Calculated properties

## SnGeBiSb3Te8 in Cm
PET-MAD-S 1.6 (machine-learned potential) results
remark: doubtful: it includes the strain energy of another functional's geometry
energy of mixing from SnGeBi4Te8 and SnGeSb4Te8 in the Cm structure: 1.045 meV/atom

## SnGeBi2Sb2Te8 in Cm
PBE+D3 results
remark: doubtful: it includes the strain energy of another functional's geometry
energy of mixing from SnGeBi4Te8 and SnGeSb4Te8 in the Cm structure: 2.706 meV/atom